HfTiGe$_2$Si$_2$ (F222, #22) / PBE (remark: without LO-TO splitting) / highest Γ-point phonon frequency: 322 cm^-1
BaSrTi$_2$O$_6$ (BST50) (P4mm, #99), -1.2% uniaxial strain along [100] / PET-OMAD-S (machine-learned potential) (remark: without LO-TO splitting) / highest Γ-point phonon frequency: 745 cm^-1
Cu$_2$H$_2$OS (Pm, #6), -1.6% biaxial strain in the (001) plane / PBE (remark: without LO-TO splitting) / highest Γ-point phonon frequency: 3605 cm^-1
Mg$_2$SSe (R-3m, #166), +1.2% biaxial strain in the (11-20) plane / PBEsol (remark: without LO-TO splitting) / highest Γ-point phonon frequency: 339 cm^-1
K$_2$HgZnAs$_2$ (P-6m2, #187) / PET-OMat-S (machine-learned potential) (remark: without LO-TO splitting) / highest Γ-point phonon frequency: 182 cm^-1
WNbO$_4$ (Cmmm, #65) / CHGNet 0.3.0 (machine-learned potential) (remark: doubtful: it relaxed to a cell whose proportions differ from the given one's by over 8%; without LO-TO splitting) / highest Γ-point phonon frequency: 495 cm^-1
AgAu$_2$Sb$_2$ (I4/mmm, #139) / PET-MAD-S 1.6 (machine-learned potential) (remark: without LO-TO splitting) / highest Γ-point phonon frequency: 159 cm^-1
Al5P3As2 (R3m) / GFN1-xTB (tight binding) (remark: without LO-TO splitting) / highest Γ-point phonon frequency: 426 cm^-1
AlBSb$_2$, freestanding sheet / PET-OMat-S (machine-learned potential) (remark: without LO-TO splitting) / highest Γ-point phonon frequency: 643 cm^-1
tetragonal perovskite strontium zirconate / MACE-MPA-0 (machine-learned potential) (remark: without LO-TO splitting) / highest Γ-point phonon frequency: 763 cm^-1
Pt$_3$Hg (Pm-3m, #221), +1.6% biaxial strain in the (111) plane, other dimensions held / PBEsol (remark: without LO-TO splitting) / highest Γ-point phonon frequency: 163 cm^-1
B2 lithium auride / PBE (remark: without LO-TO splitting) / highest Γ-point phonon frequency: 324 cm^-1
Ba$_2$ZnSeO$_6$ (Fm-3m, #225) / MACE-MPA-0 (machine-learned potential) (remark: without LO-TO splitting) / highest Γ-point phonon frequency: 559 cm^-1
rhombohedral AgBiSe2 (R-3m) / PET-MAD-S 1.6 (machine-learned potential) (remark: without LO-TO splitting) / highest Γ-point phonon frequency: 155 cm^-1
Lu$_2$Pb$_2$O$_7$ (C2/m, #12) / r²SCAN+rVV10 (remark: without LO-TO splitting) / highest Γ-point phonon frequency: 813 cm^-1
Ba2PbZr3O9 (P4/mmm) / MACE-MPA-0 (machine-learned potential) (remark: without LO-TO splitting) / highest Γ-point phonon frequency: 743 cm^-1